At the harmonic transition-state theory on RPBE//rev-vdW-DF2 level, the reaction Al(Me-amd)I2* → AlI2* + Me-amd* on Al-terminated NiAl(100) (Me-amd: N,N'-dimethylacetamidinate) (remark: the surface itself rearranges; only an estimate, as no saddle converged; further bonds break past the saddle) shows a log10 of the reactive sticking probability at 300 °C of -5.8. At the r2SCAN+rVV10 level, the reaction O-Sn(tBu)(NMe2)2* + H2O → O-Sn(tBu)(NMe2)(OH)* + HNMe2 (co-reactant's ligand exchange; following O-H* + Sn(tBu)(NMe2)3 → O-Sn(tBu)(NMe2)2* + HNMe2; the grafted Sn is bonded to one O of the surface) on hydroxylated rutile SnO2(110), with 4.7 terminal OH and 4.7 bridging OH per nm² (1.29 nm² cell) (remark: not checked against measurements; sensitive to the slab's thickness) shows a pre-reaction adsorption energy, negative when bound of -0.72 eV and a ΔE_rxn from the separated reactants to the separated products, at the most favourable site found of -0.40 eV. At the rev-vdW-DF2 level, the reaction Ru(chd)(CO)3* → Ru(CO)3* + chd* on Al-terminated RuAl(100) precovered with 14.9 Al per nm² (1.61 nm² cell, chd: 1,3-cyclohexadiene) (remark: this method missed its lab check on clean surfaces' barriers; the layer is metastable; DFT didn't follow the whole path) shows a TS energy vs. gas-phase reactant of -0.64 eV. According to DFT-r2SCAN, a Zn atom (bonded to 4 O; 3.25 Å from the defect) at an O vacancy (charge 0; the missing O was bonded to 2 In and 2 Zn; nearest metals Zn at 1.7 Å, In at 2.1 Å, In at 2.1 Å, Zn at 2.7 Å and Zn at 3.3 Å) in amorphous In-Zn-O with In:Zn = 1:2 (remark: such values missed their lab check; a learned potential made the glass; it may ionize in a larger cell) has a ⁶⁷Zn NMR quadrupolar coupling parameter C_Q of 24.5 MHz and an electric-field-gradient (EFG) asymmetry η of 0.14. According to r2SCAN+rVV10, the reaction Cl* + H* → HCl(g) (recombinative desorption) at two top atoms that face each other across a trough (In-Cl and N-H) on otherwise adsorbate-free InN(10-10) surface (1.61 nm² cell) (remark: not checked against measurements) has a ΔE_rxn (separated products) of 3.14 eV. At the RPBE//rev-vdW-DF2 level, Mo(CH2CHCHCH2)(CH2CHCCH2) adsorbed on Mo(110) already carrying 8.0 O adatoms per square nanometre (1.12 nm² cell) (remark: the same calculation in rev-vdW-DF2 missed its lab check on clean surfaces; the layer rearranges into a higher form than its reference, and a lower one may exist; it binds differently on the clean surface) shows a ΔΔE_ads vs. clean surface (positive = weaker binding) of 2.16 eV. At the LAK on r2SCAN geometries level, an O atom (bonded to 1 Ga and 3 Zn; 3.06 Å from the defect) at interstitial H (charge -1; as H on metal; nearest metals Zn at 1.7 Å, Ga at 1.7 Å, Ga at 2.8 Å, Ga at 3.0 Å and Ga at 3.4 Å) in amorphous Ga-Zn-O with Ga:Zn = 2:1 (remark: such values missed their lab check; a learned potential made the glass; usually not the lowest form at this charge) shows an electric quadrupole coupling constant C_Q of the O-17 nucleus of 1.94 MHz. According to DD-r2SCAN, C on O's site next to P on Si's site in alpha-quartz SiO2 in P3221 (in its lowest form at each charge) (remark: not checked against measurements) has a relaxation volume at charge +1, Fermi level at the top of the valence band of -0.6 Å^3 and a V_rel (q = +1, EF = CBM) of 20.1 Å^3. At the RPBE on r2SCAN geometries level, the recoil ejection of Mg from the surface of MgO(100) with each replaced O exchanged for 2 Cl, 0.7 per nm², starting from the bare surface (kick along the outward normal to the Mg atom, which has 4 Mg-O and 1 Mg-Cl bonds to the surface and lies 2.45 Å below the highest atom, 1.41 nm² cell at 0 K) (remark: not checked against measurements) shows a rigid dissociation energy for loss of neutral Mg (no atoms relaxed) of 8.80 eV. According to r2SCAN molecular dynamics, a primary knock-on oxygen atom in InGaZnO4 (layered, Ga/Zn-ordered structure, axes b < a < c, bonded to 3 In and 1 Zn, 182-atom cell at 0 K, kicked along [0.54 -0.85 1], 38° from pointing at a bonded neighbour, on a line that passes 0.7 Å from the O atom 4.7 Å ahead, one trajectory after a recoil of 18.8 eV) (remark: may be off, as a trajectory didn't conserve energy well) has an excess potential energy over the defect-free crystal at t = 28.63 fs of 11.28 eV, an excess potential energy over the defect-free crystal at t = 41.47 fs of 13.68 eV, an excess potential energy over the defect-free crystal at t = 63.05 fs of 13.07 eV, an excess potential energy over the defect-free crystal at t = 94.76 fs of 12.90 eV, an excess potential energy over the defect-free crystal at t = 138.74 fs of 12.87 eV and an excess potential energy over the defect-free crystal at t = 209.11 fs of 11.30 eV. At the r2SCAN+rVV10 level, one CO2 molecule on free-standing monolayer h-BN with a 16-atom hole (four rings, fused as in pyrene) whose 10 rim atoms each carry one H (the relaxed defect's two sides differ, and one is called the upper, at the transition state for passing through) shows a hole enlargement (displacement away from the guest in the sheet plane, averaged over the nearest atoms) of 0.00 Å, a maximum atomic displacement in the sheet of 0.49 Å, an energy cost of deforming the sheet of 0.01 eV and a magnetic moment from the integrated net spin density of 0.00 μB. According to ωB97M-V//ωB97X-D3(BJ), the gas-phase abstraction pathway from Ta(CH3)3Cl2 + CF3 to Ta(CH2)(CH3)2Cl2 + CHF3 (remark: this method missed its lab check on transition metals' reaction enthalpies) has a ΔrH(298 K) of -38.3 kJ/mol, a ΔGr at 1 bar and 100 °C of -42.7 kJ/mol, a ΔGr at 1 bar and 200 °C of -44.0 kJ/mol, a ΔGr at 1 bar and 300 °C of -45.3 kJ/mol and a ΔGr at 1 bar and 400 °C of -46.6 kJ/mol. At the DFT-PBEsol level, interstitial B at the Σ5 (310)[001] symmetric tilt grain boundary in θ-CuAl2 (one solute atom per 0.91 nm²) (remark: not checked against measurements; on the faces it's nearly two separate defects; the fracture surfaces are metastable) shows a Rice-Wang change in work of separation per solute atom, solute at its most stable site on either fracture surface (negative if embrittling) of -0.35 eV. According to r2SCAN+rVV10, the etch step SF4(g) → F (on 1 Ni) + SF3 (on 2 Ni and 1 O), with the surface's Ni-O parted (SF4 breaking its S-F bond) on bare NiO(100) (1.38 nm² cell) (remark: not checked against measurements; no Hubbard U; the adsorbed state is a chemically bound adduct; the path starts from an adduct) has a binding energy of the reactant on the surface before reaction (negative if bound) of -1.17 eV. At the RPBE on r2SCAN geometries level, an excess Ga atom in non-crystalline Ni50Zr50 (relaxed from the largest voids, mean over sites) (remark: not checked against measurements; a learned potential made the glass) shows a dissolution energy relative to bulk Ga of -0.61 eV and an E_sol at the saddle point of the easiest hop, referenced to bulk Ga of 0.11 eV. At the ωB97M-V with measured sublimation enthalpies and rev-vdW-DF2's formation energy of the solid level, the reaction TiCpCl3(g) + 7 SiH3Cl(g) → TiSi2(s) + CpH(g) + 5 SiCl2(g) + 10 H2(g) (remark: this method missed its lab check) shows a 298 K reaction enthalpy of 6.56 eV. According to DFT-r2SCAN, the H_i–Si_Al center in alpha-Al2O3 (net spin 0 μB at charge 0 and 1 μB at charge -1) (remark: from an extrapolated curve; such values missed their lab check) has an E(q = -1, Req of q = 0) − E(q = -1, Req of q = -1) of 1.73 eV and a Huang–Rhys S of the final charge state -1 after a vertical transition at the geometry of charge state 0 of 24. According to r2SCAN+rVV10, the reaction H(surface) + HCl(g) → Cl(surface) + H2(g) on diamond(100)-(2×1), with one H on each dimer atom, after replacing 7.9 H per nm² by Cl (1.01 nm² cell) (remark: this method missed its lab check on metals) has a coverage-averaged reaction energy, 0 → this coverage of 0.73 eV and an average reaction energy from 4.0 per nm² to this coverage of 0.84 eV. At the r2SCAN+rVV10 level, a 2-atom Nb cluster on the β-Si3N4(10-10) surface with NH2 and NH groups at 4.5 and 4.5 per nm², respectively (lowest heaped or upright form) (remark: may include a change of the surface itself) shows a smallest Nb-Nb separation within the cluster of 2.12 Å, a distance to the nearest surface N atom of 2.37 Å, a Bader charge transfer from the cluster to the support (positive when the cluster loses electrons) of 0.17 e, a total Hirshfeld spin moment of the cluster of 0.0 μB and an adhesion energy relative to the free cluster frozen in its supported geometry (positive = bound) of 2.41 eV. At the r2SCAN+rVV10 level, polar orthorhombic (Pca21) ZrO2 with Ga on 6.25% of the cation sites and compensating vacancies on 1.56% of the O sites ((001) film at +1% biaxial strain, one quasi-random Zr30Ga2O63 cell, uniform polarization reversal with oxygen crossing the cation planes, through Pbcm) shows an anion switching displacement relative to the cations (mean) of 0.778 Å and an effective charge per anion over the polarization reversal path of -2.03 e. According to r2SCAN+rVV10 + spin-orbit coupling, Sn atom adsorbed on the surface of a freestanding 1T-PtSe2 monolayer (remark: such values missed their lab check) has a (−/0) charge transition level above the VBM of 1.43 eV, a (−/0) charge transition level below the CBM of -0.03 eV and a defect level ε(0/-1) with respect to the vacuum level of -4.32 eV. At the DFT-r2SCAN level, Au migration by the interstitial mechanism in TaN in P-62m (remark: not checked against measurements) shows a migration energy along [001] of 3.35 eV, an upper bound on the 3D migration barrier of 3.73 eV, a true interstitial energy above the ground-state configuration on a host lattice site of 0.69 eV and an interstitial migration energy Em along a path that never takes a substitutional site of 3.04 eV. According to rev-vdW-DF2 with HSE06 band edges, Cl_Se in rhombohedral Bi2Se3 (on the 6c site with 3 Bi neighbours at a mean 2.85 Å, with the pure elements as reservoirs) (remark: not checked against measurements) has a formation energy with the Fermi level at midgap of -1.02 eV and a most stable charge state with the Fermi level at midgap of 1 e. According to RPBE//r2SCAN+rVV10, the reaction PH3(g) → PH2* + H* (dissociative adsorption; PH2 goes to the Ga atom and H to the Sb atom) at two bonded surface atoms (bare Ga and bare Sb) on bare GaSb(110) surface (1.58 nm² cell) (remark: r2SCAN+rVV10 missed its lab check on barriers) has an Ea from the adsorbed state of 1.33 eV, a saddle-point energy relative to the separated reactants of 1.15 eV and a ΔE‡_rev of 0.63 eV.